Calculated properties

intergranular diffusion of Ta along the Σ5 (001) twist grain boundary of fcc Rh
functional: RPBE
remark: the same calculation in r2SCAN missed its lab check
Em of the substitutional Ta–Rh vacancy pair along [310]: 0.64 eV
Em of the substitutional Ta–Rh vacancy pair along [-130]: 0.64 eV